DFT results

CdAuAgSiS<sub>4</sub> in I-4, tetragonal; r²SCAN0; theoretical energy band gap 2.64 eV